DFT results

Crystal	Theory	Remark	Density of states within about 0.2 eV of the Fermi energy [states/eV per atom]
A15 Mo3Si	LDA	doubtful	0.398